DFT results

| Compound | Case | Method | Remark | Adsorbate-induced vacuum level shift relative to the adsorbate-free surface [eV] |
|---|---|---|---|---|
| amine-functionalized monoclinic HfO₂(001) bearing 3.8 bridging NH₂ and 3.8 bridging OH groups per square nanometer | reacted Sn(NMe2)4 (turned into C8H25N4Sn (with H from the slab, on Hf and N)), adsorption density 0.95 nm⁻² | r2SCAN on r2SCAN+rVV10 geometries | the surface is metastable, as it has a lower form; other products may be lower | -0.05 |